{"formula": "short-circuited TiN(111)/Pca2_1-Hf0.5Zr0.5O2(001)/TiN(111) heterostructure with each electrode terminated by its Ti plane", "case": "8 cation planes thick, ordered alloy, rock-salt TiN strained to fit the film, abrupt single-domain model, polarization counted from cubic fluorite, with 1/2 F added for each outermost cation at its top interface, at the bottom electrode", "xc": "TASK on r2SCAN+rVV10 geometries", "remark": "the same calculation in r2SCAN+rVV10 missed its lab check; sensitive to spin; includes any change in the interface's bonding", "change in electron Schottky barrier height on polarization reversal (P away from minus toward the electrode) [eV]": 0.69}